{"formula": "YBiTe3", "sg": "R3m, rhombohedral", "xc": "optB86b-vdW", "cell volume per atom [Å³/atom]": 34}
{"formula": "LiSi2As3", "sg": "Cc", "xc": "r²SCAN", "cell volume per atom [Å³/atom]": 21}
{"formula": "SrMg2Ge2", "sg": "I4/mmm", "xc": "r²SCAN", "cell volume per atom [Å³/atom]": 23}
{"formula": "ZrCd", "sg": "P4/mmm, tetragonal", "xc": "GGA-PBEsol", "cell volume per atom [Å³/atom]": 21}